Computed values

MoPt4Si6Zr (Pm) by WC → density of states within about 0.4 eV of the Fermi energy 0.283 states/eV per atom
KF (Fm-3m), at 10 GPa by HSE06@PBE → calculated minimum direct energy gap 9.447 eV; vs observed: KF (Fm-3m) at ambient pressure: band gap 11.0 eV
ordered GaSe0.625S0.375 (P3m1), -1.5% (0001) biaxial strain by PBE+D3(BJ) → average volume per atom 22.8 Å^3/atom
Re2SSe3, sheet, on the lattice of W2SSe3 by DFT-PBEsol → mean NN distance 2.445 Å, thickness between the outermost atoms 3.538 Å, mean Re-site bond distance (CN = 6) 2.504 Å
YSc3GaN5 (R3m) by DFT-PBEsol (remark: doubtful: the gap is so narrow that the bands may be inverted) → hole effective mass (harmonic mean over directions) 0.559 m_e
Al2LaO6Sc (R32), under an applied pressure of 7.5 GPa by DFT-PBEsol → lattice constant a 5.192 Å, cell length c 12.66 Å, crystallographic density Dx 5.628 g/cm^3, mean NN distance 1.937 Å, mean Sc-site bond distance (CN = 12) 2.599 Å
BInN2 (R3m) by PET-MAD-S 1.6 (machine-learned potential) (remark: without LO-TO splitting) → highest-frequency Γ mode without LO–TO splitting 1166 1/cm
ordered Hg0.25Zn0.75S (P3m1) by mBJ → hole effective mass (harmonic mean over directions) 0.739 m_e
O6PbSrTi2 (I4mm) by WC (remark: doubtful: it includes the strain energy of another functional's geometry) → formation enthalpy -2.80 eV per atom
CuO2Ti (R3m) by DFT-PBEsol → density of states within about 0.2 eV of the Fermi energy 0.475 states/eV per atom, mean magnitude of the group velocity on the Fermi surface 3.193 10⁵ m/s
GeN8Si4Zr (R3m) by GFN1-xTB (tight binding) → elastic tensor component C13 126.8 GPa, elastic tensor component C33 393.7 GPa, elastic tensor component C44 128.1 GPa
Al5Ga2InN8 (P-42m) by PET-OMat-S (machine-learned potential) → average volume per atom 11.5 Å^3/atom
AsGe2Sn (Pmm2) by DFT-PBE → density of states within about 0.2 eV of the Fermi energy 0.378 states/eV per atom, mean magnitude of the group velocity on the Fermi surface 9.929 10⁵ m/s
LiCrO2 (C2/m) by DFT-PBE → net magnetic moment μ 0.00 μB per atom
Ru2TaV (P4/mmm), -0.75% (001) biaxial strain by WC → density of states within about 0.2 eV of the Fermi energy 0.908 states/eV per atom, mean magnitude of the group velocity on the Fermi surface 3.683 10⁵ m/s
GeN8Si3Sn2 (Pm), ε_[001] = -2.4%, uniaxial by DFT-PBE → me* 0.32 m_e